{"formula": "ordered Ga0.5Al0.5Sb", "sg": "No. 115", "case": "O at the Sb position (OSb), chemically ordered alloy, elemental reservoirs (Δμi = 0 for all species)", "xc": "rev-vdW-DF2 with HSE06 band edges", "remark": "not checked against measurements", "E_form (EF at midgap) [eV]": -2.30, "favoured charge state with the Fermi energy at the middle of the band gap [e]": -1}